{"compound": "La₃Hf₂N₅", "space_group": "I4/mmm", "method": "r2SCAN", "formation energy [eV/atom]": -1.7}
{"compound": "cobalt(III) oxide (Co₂O₃)", "space_group": "C2/m", "method": "r2SCAN+U", "formation energy [eV/atom]": -1.1}
{"compound": "Al₆Ge", "space_group": "Fm-3m", "method": "r2SCAN", "formation energy [eV/atom]": 0.2}
{"compound": "Y₂Cr₃Sn₅", "space_group": "P4/mnc", "method": "r2SCAN", "formation energy [eV/atom]": -0.3}
{"compound": "CrRu4Ga2Al", "space_group": "R-3m", "method": "r2SCAN", "formation energy [eV/atom]": -0.4}
{"compound": "AuReN₂", "space_group": "P6₃/mmc", "method": "r2SCAN", "formation energy [eV/atom]": 0.0}
{"compound": "RbRa4B3N6", "space_group": "Im-3m", "method": "r2SCAN", "formation energy [eV/atom]": -1.0}
{"compound": "KAlBi", "space_group": "P2₁/m", "method": "r2SCAN", "formation energy [eV/atom]": -0.3}
{"compound": "Cu₂NiF₈", "space_group": "Pbcn", "method": "r2SCAN+U", "formation energy [eV/atom]": -1.8}
{"compound": "WCoB", "space_group": "Pnma", "method": "r2SCAN", "formation energy [eV/atom]": -0.4}
{"compound": "AgMg₂(PO₄)₂", "space_group": "P-1", "method": "r2SCAN", "formation energy [eV/atom]": -2.4}
{"compound": "Cs₅GeO₃(NH)(NH₂)", "space_group": "P1", "method": "r2SCAN", "formation energy [eV/atom]": -1.0}
{"compound": "Ba₂Sb₂Te₅", "space_group": "P2₁", "method": "HSEsol", "formation energy [eV/atom]": -1.0}
{"compound": "orthorhombic indium vanadate", "method": "r2SCAN+rVV10", "formation energy [eV/atom]": -2.3}
{"compound": "CuPd₂F₆", "space_group": "Pbca", "method": "r2SCAN", "formation energy [eV/atom]": -1.5}
{"compound": "Ba₃Fe₄O₉", "space_group": "Im-3", "method": "r2SCAN+U", "formation energy [eV/atom]": -2.2}
{"compound": "YNbPd₂Se₅", "space_group": "P1", "method": "r2SCAN+rVV10", "formation energy [eV/atom]": -1.0}
{"compound": "Co₂Ni₄Si₃", "space_group": "Pnma", "method": "r2SCAN", "formation energy [eV/atom]": -0.5}
{"compound": "LiSrAs", "space_group": "Pnma", "method": "r2SCAN+rVV10", "formation energy [eV/atom]": -1.2}
{"compound": "barium oxide (BaO)", "space_group": "P4/nmm", "method": "r2SCAN", "formation energy [eV/atom]": -2.6, "measured": "BaO (cubic, Fm-3m): formation enthalpy = -548.1 kJ/mol (298 K)"}
{"compound": "Bi₃NbO₅", "space_group": "P-1", "method": "r2SCAN+rVV10", "formation energy [eV/atom]": -1.8}
{"compound": "Mg3B6C8", "space_group": "C2221", "method": "r2SCAN", "formation energy [eV/atom]": -0.2}
{"compound": "SiBCP", "space_group": "R3m", "method": "r2SCAN", "formation energy [eV/atom]": -0.3}
{"compound": "antimony trioxide (Sb₂O₃)", "space_group": "C2/m", "system": "non-spin-polarized", "method": "r2SCAN+rVV10", "formation energy [eV/atom]": -1.4, "measured": "Sb4O6 (phase not stated): formation enthalpy = -344 kcal/mol (298 K)"}